{"formula": "bare anatase TiO2(101)", "case": "surface O atom (bonded to 2 Ti, and to Al of the adsorbate; level with the adsorbate-free surface's top heavy atom) beside intact adsorbed AlCl3, coverage 0.86 per nm²", "xc": "r2SCAN ΔSCF on r2SCAN+rVV10 geometries", "remark": "its lab check passed, but had no case like this", "O 1s core-level binding energy (CLBE, from the surface's pre-adsorption vacuum level, aligned to one measured peak) [eV]": 536.26, "O 1s binding energy shift relative to the substrate peak [eV]": 0.68, "ΔBE_initial(O 1s) vs. substrate peak [eV]": 0.09, "final-state component of the O 1s CLS (referenced to the substrate line) [eV]": 0.59}
{"formula": "diamond(100)-2×1, clean, symmetric-dimer model", "case": "surface C atom (bonded to 3 C, and to Hf of the adsorbate; 0.2 Å above the adsorbate-free surface's top heavy atom) beside intact adsorbed HfCl4, coverage 0.99 × 10¹⁴ cm⁻²", "xc": "r2SCAN on r2SCAN+rVV10 geometries", "remark": "a lower magnetic state wasn't used", "C Bader charge (ground state) [e]": -0.36, "Bader charge on C in the core-hole state, including the charge of the hole [e]": -1.01}
{"formula": "IrAl", "sg": "Pm-3m", "case": "Sc migration by the vacancy mechanism, on Ir's site, paired with a vacancy of Ir", "xc": "DFT (r2SCAN)", "remark": "not checked against measurements; the ideal crystal is unstable in this method; an upper bound; activation energies built on it missed their lab check", "barrier to long-range 3D migration [eV]": 5.10, "maximum saddle-point energy of the dopant-moving jumps, with the lowest dopant–vacancy pair as zero [eV]": 1.82}
{"formula": "HfZrO4", "sg": "Pc", "case": "Ga on Hf's site next to W on Hf's site, polar orthorhombic phase, Hf and Zr in alternate (001) planes, charge 0, spin 1/2, about C1 symmetry, nucleus: O with 1 W at 1.94 Å, 1 Hf at 2.22 Å and 1 Zr at 2.22 Å, 1.94 Å from the atom with the most spin", "xc": "PBEsol on HSE06 geometries", "isotropic ¹⁷O HFCC [MHz]": 2.29, "¹⁷O dipolar hyperfine coupling T (A∥ = a_iso + 2T) [MHz]": -8.37, "quadrupolar coupling constant χ of oxygen-17 [MHz]": 3.31, "net spin within the atom's Voronoi cell [electrons]": 0.065}